First-principles data

With GGA-PBEsol, we obtain for KLaSn$_2$O$_6$ in Amm2, no. 38 (+2% biaxial (010) strain at constant perpendicular cell length) (remark: doubtful) a hole effective mass (harmonic mean over directions) of 1.775 mₑ. Calculations on ordered Ge$_{1.5}$Si$_{1.5}$N$_4$ in Pm, no. 6 ([100] axis strained uniaxially by -1.5%) with GGA-PBEsol yield a hole effective mass (harmonic mean over directions) of 1.273 mₑ, a total energy per atom referenced to zero strain of 2.019 meV/atom and a longitudinal stress in uniaxial tension (+) or compression (−) of -3.632 GPa. Calculations on SnZrHfO6 in No. 156 with LDA yield a hole effective mass (harmonic mean over directions) of 0.971 mₑ. With LDA, we obtain for Pb2ZrTiO6 in Pmm2 (+3.38% shear strain between [100] and [001]) (remark: doubtful) a hole effective mass (harmonic mean over directions) of 0.489 mₑ.